Simulation summary

MgPt2Zn2Ga2 [R-3m], (11-20) surface, 10.8 Å film | r2SCAN+D3(BJ)-ATM | work function Φ: 4.57 eV